First-principles data

r2SCAN+rVV10 run on KErMgCl6 (P-31c) finished: electron effective mass for density of states calculations = 6.4 m₀, effective density of states in the conduction band at 300 K = 4.1e+20 per cm³, spacing of the two lowest CBs = 0.00 eV, hole effective mass m_h* = 7.0 m₀, hole DOS effective mass = 13 m₀, N_v at 300 K = 1.1e+21 per cm³
r²SCAN run on Y2MgHfO6 (R3) finished: electron effective mass for density of states calculations = 0.67 m₀, effective density of states in the conduction band at 300 K = 1.4e+19 per cm³, spacing of the two lowest CBs = 0.77 eV, hole effective mass m_h* = 6.8 m₀, hole DOS effective mass = 18 m₀, N_v at 300 K = 1.9e+21 per cm³
r²SCAN run on diniobium pentoxide (Nb2O5) (P1) finished: electron effective mass for density of states calculations = 0.82 m₀, effective density of states in the conduction band at 300 K = 1.9e+19 per cm³, spacing of the two lowest CBs = 0.13 eV, hole effective mass m_h* = 9.9 m₀, hole DOS effective mass = 7.8 m₀, N_v at 300 K = 5.5e+20 per cm³
r²SCAN run on orthorhombic copper cadmium germanium selenide finished: electron effective mass for density of states calculations = 0.056 m₀, effective density of states in the conduction band at 300 K = 3.3e+17 per cm³, spacing of the two lowest CBs = 0.65 eV, hole effective mass m_h* = 0.75 m₀, hole DOS effective mass = 0.97 m₀, N_v at 300 K = 2.4e+19 per cm³
r²SCAN run on RaPbSn (P3m1) finished: electron effective mass for density of states calculations = 0.69 m₀, effective density of states in the conduction band at 300 K = 1.4e+19 per cm³, spacing of the two lowest CBs = 0.80 eV, hole effective mass m_h* = 0.098 m₀, hole DOS effective mass = 1.1 m₀, N_v at 300 K = 2.8e+19 per cm³
r²SCAN run on LiTmSiO4 (Pnma) finished: electron effective mass for density of states calculations = 0.53 m₀, effective density of states in the conduction band at 300 K = 9.7e+18 per cm³, spacing of the two lowest CBs = 0.88 eV, hole effective mass m_h* = 3.7 m₀, hole DOS effective mass = 8.9 m₀, N_v at 300 K = 6.6e+20 per cm³
r²SCAN run on RbNa2VO4 (I-42m) finished: electron effective mass for density of states calculations = 2.4 m₀, effective density of states in the conduction band at 300 K = 9.3e+19 per cm³, spacing of the two lowest CBs = 0.09 eV, hole effective mass m_h* = 6.7 m₀, hole DOS effective mass = 14 m₀, N_v at 300 K = 1.3e+21 per cm³
r²SCAN run on GeIrSe (P21) finished: electron effective mass for density of states calculations = 2.3 m₀, effective density of states in the conduction band at 300 K = 9e+19 per cm³, spacing of the two lowest CBs = 0.05 eV, hole effective mass m_h* = 0.65 m₀, hole DOS effective mass = 2.1 m₀, N_v at 300 K = 7.9e+19 per cm³
r2SCAN+U run on MnFeO3 (Ibca) finished: electron effective mass for density of states calculations = 4.5 m₀, effective density of states in the conduction band at 300 K = 2.4e+20 per cm³, CB1–CB2 separation within the CBM spin channel = 0.04 eV, hole effective mass m_h* = 4.5 m₀, hole DOS effective mass = 6.7 m₀, N_v at 300 K = 4.3e+20 per cm³
r²SCAN run on ordered inverse spinel dimagnesium titanate finished: electron effective mass for density of states calculations = 6.1 m₀, effective density of states in the conduction band at 300 K = 3.8e+20 per cm³, spacing of the two lowest CBs = 0.02 eV, hole effective mass m_h* = 4.8 m₀, hole DOS effective mass = 11 m₀, N_v at 300 K = 8.9e+20 per cm³
r²SCAN run on Ag3Bi3NpS8 (R-3m) finished: electron effective mass for density of states calculations = 0.46 m₀, effective density of states in the conduction band at 300 K = 7.7e+18 per cm³, CB1–CB2 separation within the CBM spin channel = 0.13 eV, energy distance to the bottom of the conduction band of opposite spin = 0.09 eV, hole effective mass m_h* = 0.34 m₀, hole DOS effective mass = 0.60 m₀
r²SCAN run on RbLiCdO2 (C2/m) finished: electron effective mass for density of states calculations = 0.38 m₀, effective density of states in the conduction band at 300 K = 6e+18 per cm³, spacing of the two lowest CBs = 1.91 eV, hole effective mass m_h* = 2.5 m₀, hole DOS effective mass = 3.5 m₀, N_v at 300 K = 1.7e+20 per cm³
r2SCAN+U run on CuFeV4O12 (C2) finished: electron effective mass for density of states calculations = 5.1 m₀, effective density of states in the conduction band at 300 K = 2.9e+20 per cm³, CB1–CB2 separation within the CBM spin channel = 0.05 eV, hole effective mass m_h* = 30 m₀, hole DOS effective mass = 15 m₀, N_v at 300 K = 1.5e+21 per cm³
r2SCAN+rVV10 run on RbCeZnSe3 (Cmcm) finished: electron effective mass for density of states calculations = 11 m₀, effective density of states in the conduction band at 300 K = 8.6e+20 per cm³, CB1–CB2 separation within the CBM spin channel = 0.00 eV, energy distance to the bottom of the conduction band of opposite spin = 0.12 eV, hole DOS effective mass = 18 m₀, N_v at 300 K = 1.9e+21 per cm³
r²SCAN run on MgTa2S4 (Imm2) finished: electron effective mass for density of states calculations = 1.4 m₀, effective density of states in the conduction band at 300 K = 4.4e+19 per cm³, spacing of the two lowest CBs = 0.82 eV, hole effective mass m_h* = 0.57 m₀, hole DOS effective mass = 0.60 m₀, N_v at 300 K = 1.2e+19 per cm³
r2SCAN+rVV10 run on C5H4CuNS (C2/c) finished: electron effective mass for density of states calculations = 14 m₀, effective density of states in the conduction band at 300 K = 1.3e+21 per cm³, spacing of the two lowest CBs = 0.00 eV, hole effective mass m_h* = 3.5 m₀, hole DOS effective mass = 2.8 m₀, N_v at 300 K = 1.2e+20 per cm³